At the r2SCAN meta-GGA level, CsKAuBi (Ama2) shows a mean distance from K to its 2 nearest neighbours of 3.447 Å.